We ran ωB97M-V//r2SCAN+rVV10 on the reaction SiCl2(g) + H* → SiHCl2* (insertion in a surface bond) at a surface Si atom at a step's edge on H-terminated Si(001)-(2×1) with nonrebonded SB steps (4.73 nm² surface cell) (remark: not checked against measurements) and found that its binding energy before reaction (negative if bound) is -0.41 eV and its product energy referenced to the separated reactants is -1.54 eV.